First-principles data

1. Sn2Pb3Si3 (Pm): GGA-PBE density of states within about 0.2 eV of the Fermi energy 0.415 states/eV per atom